formula; space group; system; theory; mean radial displacement of the defect's first coordination shell (positive outward) [Å]; largest displacement of a host atom [Å]
Sc₃BC₃; P4/mmm, #123; neutral Sc vacancy defect (6-fold site), 28-atom cell; DFT (r2SCAN); 0.129; 0.186
La₂Zn₅Al₃; P-4m2, #115; neutral La vacancy defect, 40-atom cell; DFT (r2SCAN); -0.021; 0.203